* Ti2SnCaO6 in P4/mmm: MACE-MPA-0 (machine-learned potential) formation energy per atom -2.79 eV atom⁻¹
* ScGa2Al3N6 in P3m1: PBE formation energy per atom -1.06 eV atom⁻¹